Sr2CaTi3O9 [P4/mmm] | G0W0 from r2SCAN (with r2SCAN's spin-orbit coupling added) | calculated lowest direct energy gap at the G0W0 level including spin–orbit interaction: 4.08 eV | calculated ΔE$_g$ (direct minus fundamental, SOC-corrected G0W0): 0.40 eV
orthorhombic SiTe [Cmc2$_1$] | G0W0 from r2SCAN (with r2SCAN's spin-orbit coupling added) | calculated lowest direct energy gap at the G0W0 level including spin–orbit interaction: 1.32 eV | calculated ΔE$_g$ (direct minus fundamental, SOC-corrected G0W0): 0.19 eV
monoclinic Sc$_4$Al$_2$O$_9$ [P2$_1$/c] | G0W0 from r2SCAN | calculated lowest direct energy gap at the G0W0 level including spin–orbit interaction: 7.28 eV | calculated ΔE$_g$ (direct minus fundamental, SOC-corrected G0W0): 0.04 eV
monoclinic LaBi$_5$O$_9$ [Cm] | G0W0 from r2SCAN (with r2SCAN's spin-orbit coupling added) | calculated lowest direct energy gap at the G0W0 level including spin–orbit interaction: 2.15 eV | calculated ΔE$_g$ (direct minus fundamental, SOC-corrected G0W0): 0.02 eV
orthorhombic PbZrO$_4$ [Cmmm] | G0W0 from r2SCAN (with r2SCAN's spin-orbit coupling added) | calculated lowest direct energy gap at the G0W0 level including spin–orbit interaction: 2.62 eV | calculated ΔE$_g$ (direct minus fundamental, SOC-corrected G0W0): 0.00 eV
hexagonal YGaO$_3$ [P6$_3$cm] | G0W0 from r2SCAN (with r2SCAN's spin-orbit coupling added) | calculated lowest direct energy gap at the G0W0 level including spin–orbit interaction: 5.36 eV | calculated ΔE$_g$ (direct minus fundamental, SOC-corrected G0W0): 0.00 eV
triclinic Zr$_3$SnO$_8$ [P1] | G0W0 from r2SCAN (with r2SCAN's spin-orbit coupling added) | calculated lowest direct energy gap at the G0W0 level including spin–orbit interaction: 5.53 eV | calculated ΔE$_g$ (direct minus fundamental, SOC-corrected G0W0): 0.02 eV
AgGaTeSe [I212121] | G0W0 from r2SCAN (with r2SCAN's spin-orbit coupling added) | calculated lowest direct energy gap at the G0W0 level including spin–orbit interaction: 1.23 eV | calculated ΔE$_g$ (direct minus fundamental, SOC-corrected G0W0): 0.00 eV
monoclinic Ca$_2$Ti$_3$O$_8$ [C2/m] | G0W0 from r2SCAN | calculated lowest direct energy gap at the G0W0 level including spin–orbit interaction: 5.07 eV | calculated ΔE$_g$ (direct minus fundamental, SOC-corrected G0W0): 0.18 eV
cubic BaLa$_2$O$_4$ [Fd-3m] | G0W0 from r2SCAN (with r2SCAN's spin-orbit coupling added) | calculated lowest direct energy gap at the G0W0 level including spin–orbit interaction: 5.21 eV | calculated ΔE$_g$ (direct minus fundamental, SOC-corrected G0W0): 0.00 eV
orthorhombic Hg$_2$PI [Pmma] | G0W0 from r2SCAN (with r2SCAN's spin-orbit coupling added) | calculated lowest direct energy gap at the G0W0 level including spin–orbit interaction: 1.88 eV | calculated ΔE$_g$ (direct minus fundamental, SOC-corrected G0W0): 0.00 eV
monoclinic CdIn$_4$Sb$_4$S [Cm] | G0W0 from r2SCAN (with r2SCAN's spin-orbit coupling added) | calculated lowest direct energy gap at the G0W0 level including spin–orbit interaction: 0.18 eV | calculated ΔE$_g$ (direct minus fundamental, SOC-corrected G0W0): 0.00 eV
Bi2TiO5 [Cmc21] | G0W0 from r2SCAN (with r2SCAN's spin-orbit coupling added) | calculated lowest direct energy gap at the G0W0 level including spin–orbit interaction: 4.07 eV | calculated ΔE$_g$ (direct minus fundamental, SOC-corrected G0W0): 0.21 eV
InGa2AlO6 [P-1] | G0W0 from r2SCAN (with r2SCAN's spin-orbit coupling added) | calculated lowest direct energy gap at the G0W0 level including spin–orbit interaction: 4.95 eV | calculated ΔE$_g$ (direct minus fundamental, SOC-corrected G0W0): 0.02 eV
CaV2O6 [C2/m] | G0W0 from r2SCAN | calculated lowest direct energy gap at the G0W0 level including spin–orbit interaction: 5.20 eV | calculated ΔE$_g$ (direct minus fundamental, SOC-corrected G0W0): 0.06 eV
BaLa2S4 [I-42d] | G0W0 from r2SCAN (with r2SCAN's spin-orbit coupling added) | calculated lowest direct energy gap at the G0W0 level including spin–orbit interaction: 3.52 eV | calculated ΔE$_g$ (direct minus fundamental, SOC-corrected G0W0): 0.01 eV
monoclinic NaYBeF$_6$ [P2$_1$/m] | G0W0 from r2SCAN (with r2SCAN's spin-orbit coupling added) | calculated lowest direct energy gap at the G0W0 level including spin–orbit interaction: 11.92 eV | calculated ΔE$_g$ (direct minus fundamental, SOC-corrected G0W0): 0.10 eV
monoclinic CaY$_2$Te$_4$ [P2/m] | G0W0 from r2SCAN (with r2SCAN's spin-orbit coupling added) | calculated lowest direct energy gap at the G0W0 level including spin–orbit interaction: 1.53 eV | calculated ΔE$_g$ (direct minus fundamental, SOC-corrected G0W0): 0.00 eV
cubic Ca$_6$ZrO$_8$ [Fm-3m] | G0W0 from r2SCAN (with r2SCAN's spin-orbit coupling added) | calculated lowest direct energy gap at the G0W0 level including spin–orbit interaction: 6.82 eV | calculated ΔE$_g$ (direct minus fundamental, SOC-corrected G0W0): 0.00 eV
calcite-type ScBO$_3$ | G0W0 from r2SCAN | calculated lowest direct energy gap at the G0W0 level including spin–orbit interaction: 7.59 eV | calculated ΔE$_g$ (direct minus fundamental, SOC-corrected G0W0): 0.00 eV